{"compound": "La₄IrRh₃Au₂", "space_group": "Cm", "system": "uniaxially strained by +1.5% along [100]", "method": "r2SCAN+SOC", "density of states within about 0.2 eV of the Fermi level [states/eV per atom]": 0.611}
{"compound": "YGa4", "space_group": "P21/m", "method": "v2-sregTM", "density of states within about 0.2 eV of the Fermi level [states/eV per atom]": 0.254}
{"compound": "NbMo₂Se₄Te₂", "space_group": "P6̄m2", "system": "uniaxially strained by +0.8% along [112̄0]", "method": "TM", "density of states within about 0.2 eV of the Fermi level [states/eV per atom]": 0.396, "spin polarisation near the Fermi level [%]": -1.95, "largest spin moment on one atom [μB]": 0.270}
{"compound": "Ta3NbW2Ag2", "space_group": "Pmm2", "method": "r2SCAN+SOC", "density of states within about 0.2 eV of the Fermi level [states/eV per atom]": 0.786}
{"compound": "Mn₄NiC₂As", "space_group": "P6̄m2", "system": "+0.8% biaxial strain parallel to (112̄0)", "method": "mBEEF", "density of states within about 0.2 eV of the Fermi level [states/eV per atom]": 0.554, "spin polarisation near the Fermi level [%]": -44.79, "largest spin moment on one atom [μB]": 2.687}
{"compound": "Ni₂PtAl₃", "space_group": "Cmmm", "method": "DFT-HSE06", "density of states within about 0.2 eV of the Fermi level [states/eV per atom]": 0.281}
{"compound": "Au₂CuGa₄", "space_group": "C2/m", "system": "under 1 GPa", "method": "mBEEF", "density of states within about 0.2 eV of the Fermi level [states/eV per atom]": 0.309}
{"compound": "ordered Zn₀.₅Cd₀.₅Te₀.₅Se₀.₅", "space_group": "P4/mmm", "method": "DFT-HSE06", "density of states within about 0.2 eV of the Fermi level [states/eV per atom]": 0.214, "mean Fermi velocity [10⁵ m/s]": 5.318}
{"compound": "Fe₃Co₄Ge₂", "space_group": "P3̄m1", "method": "EV93", "density of states within about 0.2 eV of the Fermi level [states/eV per atom]": 0.501, "spin polarisation near the Fermi level [%]": -18.34, "largest spin moment on one atom [μB]": 2.843}
{"compound": "La₂Ag₃AlSn₄", "space_group": "P4̄m2", "method": "DFT-r2SCAN", "density of states within about 0.2 eV of the Fermi level [states/eV per atom]": 0.211}
{"compound": "Zr₂RuPt₃Si₄", "space_group": "P4̄m2", "system": "under 5 GPa", "method": "DFT-r2SCAN", "density of states within about 0.2 eV of the Fermi level [states/eV per atom]": 0.323}
{"compound": "K₂In", "space_group": "P6/mmm", "method": "DFT-r2SCAN", "density of states within about 0.2 eV of the Fermi level [states/eV per atom]": 0.632, "mean Fermi velocity [10⁵ m/s]": 3.667, "shear modulus (Hill average) [GPa]": 5.09, "Young's modulus (Hill average) [GPa]": 13.16, "elastic constant C11 [GPa]": 23.06, "elastic constant C12 [GPa]": 10.82}
{"compound": "Zr₃Ga₂", "space_group": "P4/mbm", "method": "vdW-DF3-opt2", "density of states within about 0.2 eV of the Fermi level [states/eV per atom]": 1.100}
{"compound": "ZrAg₃S₄", "space_group": "P4̄3m", "method": "DFT-HSE06", "density of states within about 0.2 eV of the Fermi level [states/eV per atom]": 0.541}
{"compound": "CoPt₇Si₂", "space_group": "I4/mmm", "method": "DFT-r2SCAN", "density of states within about 0.2 eV of the Fermi level [states/eV per atom]": 0.624, "spin polarisation near the Fermi level [%]": -41.34, "largest spin moment on one atom [μB]": 2.356}
{"compound": "CdCuZn₂O₄", "space_group": "P2/m", "method": "SCAN", "density of states within about 0.2 eV of the Fermi level [states/eV per atom]": 0.405}
{"compound": "Fe₇Al", "space_group": "I4/mmm", "system": "+3.6% biaxial strain parallel to (001)", "method": "WC", "density of states within about 0.2 eV of the Fermi level [states/eV per atom]": 0.799, "spin polarisation near the Fermi level [%]": -12.47, "largest spin moment on one atom [μB]": 2.377}
{"compound": "SnCd₄S₂Te₃", "space_group": "I4mm", "method": "vdW-DF", "density of states within about 0.2 eV of the Fermi level [states/eV per atom]": 0.189}
{"compound": "Zr2MoSi2", "space_group": "C2/m", "method": "DFT-r2SCAN", "density of states within about 0.2 eV of the Fermi level [states/eV per atom]": 0.479, "shear modulus (Hill average) [GPa]": 90.03, "Young's modulus (Hill average) [GPa]": 227.0, "Poisson's ratio (Hill average)": 0.261, "longitudinal speed of sound in a polycrystal [km/s]": 6.624, "transverse speed of sound in a polycrystal [km/s]": 3.768}
{"compound": "CeLaCd₃Pb₃", "space_group": "P4̄m2", "method": "rev-vdW-DF2", "density of states within about 0.2 eV of the Fermi level [states/eV per atom]": 1.299}
{"compound": "Nb₃Ni₂Si₃Ge", "space_group": "Cm", "method": "DFT-HSE06", "density of states within about 0.2 eV of the Fermi level [states/eV per atom]": 0.384}
{"compound": "In₆Ag₂Ga", "space_group": "P3̄m1", "method": "revTPSS", "density of states within about 0.2 eV of the Fermi level [states/eV per atom]": 0.383}
{"compound": "TiCdMg2", "space_group": "P4/mmm", "method": "vdW-DF", "density of states within about 0.2 eV of the Fermi level [states/eV per atom]": 1.109, "mean Fermi velocity [10⁵ m/s]": 2.798}
{"compound": "NiGe", "space_group": "C2/m", "system": "+1.5% biaxial strain parallel to (001)", "method": "DFT (LDA)", "density of states within about 0.2 eV of the Fermi level [states/eV per atom]": 0.422}
{"compound": "PdCoNi4", "space_group": "Pmmm", "method": "DFT-r2SCAN", "density of states within about 0.2 eV of the Fermi level [states/eV per atom]": 1.083, "spin polarisation near the Fermi level [%]": -74.40, "largest spin moment on one atom [μB]": 1.999}
{"compound": "Ni3In", "space_group": "Pm-3m", "system": "+1.5% shear strain between [001] and [110]", "method": "DFT-HSE06", "density of states within about 0.2 eV of the Fermi level [states/eV per atom]": 0.321, "spin polarisation near the Fermi level [%]": -3.71, "largest spin moment on one atom [μB]": 0.573, "energy relative to the unstrained cell [meV/atom]": 0.931, "shear stress [GPa]": 1.515}
{"compound": "Ba₃Al₂In₄", "space_group": "C2/m", "method": "DFT-r2SCAN", "density of states within about 0.2 eV of the Fermi level [states/eV per atom]": 0.462, "shear modulus (Hill average) [GPa]": 21.73, "Young's modulus (Hill average) [GPa]": 53.95, "Poisson's ratio (Hill average)": 0.241, "longitudinal speed of sound in a polycrystal [km/s]": 3.483, "transverse speed of sound in a polycrystal [km/s]": 2.034}
{"compound": "ScPt₂Cd", "space_group": "P4/mmm", "method": "DFT (LDA)", "density of states within about 0.2 eV of the Fermi level [states/eV per atom]": 0.277, "mean Fermi velocity [10⁵ m/s]": 7.444}
{"compound": "HfNi₂Al₅", "space_group": "I4/mmm", "method": "vdW-DF3-opt1", "density of states within about 0.2 eV of the Fermi level [states/eV per atom]": 0.302}
{"compound": "Pt₄NiCuGa₂", "space_group": "P4/mmm", "method": "DFT-PBEsol", "density of states within about 0.2 eV of the Fermi level [states/eV per atom]": 0.534}
{"compound": "YCuSi", "space_group": "P4/nmm", "system": "under 1.5 GPa", "method": "TM", "density of states within about 0.2 eV of the Fermi level [states/eV per atom]": 0.381}
{"compound": "Lu₃C₂", "space_group": "P3̄m1", "system": "using the Sc₃C₂ cell parameters", "method": "optB88-vdW", "density of states within about 0.2 eV of the Fermi level [states/eV per atom]": 0.666}